First-principles data

As4 Ga5 In2 Sb3 (space group R3m) was studied in SevenNet-l3i5 (machine-learned potential) (remark: without LO-TO splitting), where its top zone-centre optical mode equals 220 cm^-1.